- hexagonal KNa2Be3Sb3 (potassium sodium beryllium antimonide) (P-62m): r²SCAN r2SCAN electronic dielectric constant 7.48
- rhombohedral RaPtI6 (radium platinum iodide) (R-3): r²SCAN r2SCAN electronic dielectric constant 8.26
- cubic Ra2GaTaO6 (radium gallium tantalum oxide) (Fm-3m): r²SCAN r2SCAN electronic dielectric constant 4.60
- CsPF6 (R-3): r²SCAN r2SCAN electronic dielectric constant 1.92
- Cs2PdI4 (P4/mmm): r²SCAN r2SCAN electronic dielectric constant 3.29
- monoclinic Ga3PSe3 (Pc): r²SCAN r2SCAN electronic dielectric constant 7.65
- hexagonal K3P (potassium phosphide) (P63/mmc): r²SCAN r2SCAN electronic dielectric constant 5.78
- orthorhombic Rb2O2 (rubidium oxide) (Immm): r²SCAN r2SCAN electronic dielectric constant 2.59
- tetragonal Hg2GeS4 (I-4): r²SCAN r2SCAN electronic dielectric constant 7.24
- monoclinic LaLuO2F2 (P2/c): r²SCAN r2SCAN electronic dielectric constant 3.22
- monoclinic Sc4N2S3 (C2/m): r²SCAN r2SCAN electronic dielectric constant 6.93
- rhombohedral CsLuS2 (cesium lutetium sulfide) (R-3m): r²SCAN r2SCAN electronic dielectric constant 4.70